Calculated properties

amorphous SiO2 film surface with an areal OH density of 4.1/nm², reaction Si(OH)(OtBu)3 → C12H27O4Si* + H* (by O-H scission; Si(OH)(OtBu)3 = tris(tert-butoxy)(hydroxy)silane) at a full inhibitor layer of (dimethylamino)trimethylsilane (bound by SiMe3(NMe2) + H* → SiC3H9* + C2H7N; 2.8 per nm²), less one molecule per cell,, surface cell area 1.45 nm², p = 10 Pa by transition-state theory on ωB97M-V//r2SCAN+rVV10 (remark: not checked against measurements; one patch of a glass that a learned potential made; the slab has a lower form; with estimated vibrations) → base-10 logarithm of the unimolecular rate constant from the adsorbed state in s⁻¹ at 250 °C -3.1
amorphous HfO2 film surface with an areal OH density of 6.7/nm², reaction C6H15Si* + H2O → C6H16OSi + H* at a full inhibitor layer of butyl(dimethylamino)dimethylsilane (bound by SiMe2(nBu)(NMe2) + H* → SiC6H15* + C2H7N; 2.5 per nm²), surface cell area 1.19 nm², p = 10 Pa by transition-state theory on optB88-vdW//r2SCAN+rVV10 (remark: r2SCAN+rVV10 missed its lab check on layers' densities and losses; one patch of a glass that a learned potential made; the saddle may be that of another motion; with estimated vibrations) → base-10 logarithm of the unimolecular rate constant from the adsorbed state in s⁻¹ at 250 °C 1.9
bare TiN(100), reaction [C6H6N]* + TiI4 → I* + [C6H6N]TiI3* at a full inhibitor layer of aniline (bound by aniline → C6H6N* + ½ H2; 4.5 per nm²), less one molecule per cell,, 1.78 nm² cell, gas at 10 Pa by transition-state theory on optB88-vdW//r2SCAN+rVV10 (remark: not checked against measurements; with estimated vibrations) → base-10 logarithm of the unimolecular rate constant from the adsorbed state in s⁻¹ at 400 °C 6.2
bare (0001) face of ruthenium, reaction [C5H14NSi]* + HfCp2Me2 → Me* + [C5H14NSi]Hf(C5H5)2Me* (HfCp2Me2 = bis(cyclopentadienyl)dimethylhafnium) at a full inhibitor layer of (dimethylamino)trimethylsilane (bound by SiMe3(NMe2) → SiC5H14N* + ½ H2; 1.9 per nm²), less one molecule per cell,, surface cell area 1.57 nm², p = 10 Pa by transition-state theory on rev-vdW-DF2//r2SCAN+rVV10 (remark: not checked against measurements; from a constrained structure, not a true saddle; with estimated vibrations) → base-10 logarithm of the unimolecular rate constant from the adsorbed state in s⁻¹ at 250 °C -11.0
bare (110) face of tungsten, reaction [C2H5O]* + MoO2Cl2 → Cl* + [C2H5O]MoO2Cl* at a full inhibitor layer of ethanol (bound by EtOH → C2H5O* + ½ H2; 6.7 per nm²), less one molecule per cell,, surface cell area 1.48 nm², p = 10 Pa by transition-state theory on optB88-vdW//r2SCAN+rVV10 (remark: not checked against measurements; from a constrained structure, not a true saddle; the adsorbed precursor is ionized, so this holds only at about one per cell; the reference layer relaxed to a lower form; the top may be a constrained point on the way into the layer; with estimated vibrations) → base-10 logarithm of the unimolecular rate constant from the adsorbed state in s⁻¹ at 400 °C 7.7